DFT results

Compound	Symmetry	Case	Theory	Result
SnSSe	-	2D sheet	PET-OMat-S (machine-learned potential)	mean in-plane Young's modulus of the sheet 55.94 N/m
TaNbP$_2$	P$\bar{6}$m2	-	PBEsol	density of states within about 0.2 eV of the Fermi level 0.176 states/eV per atom; mean Fermi velocity 3.519 10⁵ m/s
FePtNi$_6$	P4/mmm	+4.5% (001) biaxial strain	EAM (force field)	volume 11 Å³ per atom
TaNb$_3$Co$_8$	P$\bar{4}$m2	-	MACE-MPA-0 (machine-learned potential)	shear modulus (Hill average) 73.32 GPa; Young's modulus (Hill average) 199.3 GPa; elastic constant C11 338.3 GPa; elastic constant C12 177.2 GPa; elastic constant C13 193.1 GPa; elastic constant C33 322.0 GPa